Calculated properties

- Pb2(OH)2BrCl in Cm: r²SCAN energy above hull (E_hull) 5 meV/atom, energy of cohesion 3.56 eV/atom, density 6.28 g cm⁻³, ΔEf with SOC -1.151 eV/atom
- PbCeCuSe4 in P21/m: r²SCAN avg. Bader charge (Pb) 1.05 e, avg. Bader charge (Ce) 1.82 e, avg. Bader charge (Cu) 0.38 e, avg. Bader charge (Se) -0.81 e
- In5Ga2Sn in P-1: r²SCAN E_form 0.06 eV/atom
- SrZrTaIr2 in I-4m2, Mössbauer hyperfine parameters of 193Ir: r²SCAN δ(Ir) relative to metallic Ir 2.74 mm/s